DFT (PBE) run on γ-Si3N4 in Fd-3m (remark: doubtful) finished: ΔE (vs. P31c phase) = 147.0 meV/atom